Calculated properties

With r²SCAN, we obtain for RaHg$_{4}$F$_{12}$ in Im$\bar{3}$m a 450 nm reflectance of 1 %, a 550 nm reflectance of 1 %, a 633 nm reflectance of 10 % and a 650 nm reflectance of 13 %.
Calculations on Ag$_{2}$PF$_{6}$ in C2/c with r²SCAN yield a 450 nm reflectance of 7 %, a 550 nm reflectance of 21 %, a 633 nm reflectance of 34 % and a 650 nm reflectance of 35 %.